Computed values

ordered In$_{0.5}$Al$_{0.5}$As$_{0.5}$Sb$_{0.5}$ in Pmn2$_1$, orthorhombic, (100) face, 6.5 Å film; HSE12; calculated band gap 1.63 eV
CoRu$_5$Ta$_2$ in P4/mmm, tetragonal, neutral ruthenium vacancy (next to 8 Ru and 4 Ta), 32-atom cell, from the pure elements; r2SCAN+rVV10 (remark: doubtful: it includes the strain energy of another functional's geometry); E$_{form}$ 2.74 eV
Ni$_3$Ge, (100) film, about 9 Å thick; DFT (r2SCAN); electron work function 4.78 eV
ZnCaSbH in R3m, rhombohedral, (11-20) face, 6.4 Å film; BLYP+D3(BJ); conduction band minimum below the vacuum level 2.63 eV